| Formula | Symmetry | Case | Functional | Remark | Result |
|---|---|---|---|---|---|
| clean AlN(000-1)-(2×2) with Al adatoms | - | reaction HCl(g) → Cl* + H* (dissociative adsorption; Cl goes to the Al adatom and H to the N rest atom) at an adatom and the nearest rest atom (bare Al and bare N), 1.00 nm² cell | r²SCAN+rVV10 | not checked against measurements | energy change on going from the separated reactants to the product -4.27 eV |
| cubic BN | No. 216 | hydrogen–magnesium defect pair (H<sub>i</sub>–Mg<sub>B</sub>), charge -1, spin 1/2, about C3v symmetry, nucleus: N with 4 B at 1.56 to 1.59 Å, 3.14 Å from the atom with the most spin, mean of 3 alike | HSE06 hybrid DFT | this charge is never the stable one; the sign means little, as η is near 1 | ¹⁴N NQCC 0.14 MHz; η<sub>EFG</sub> 0.94 |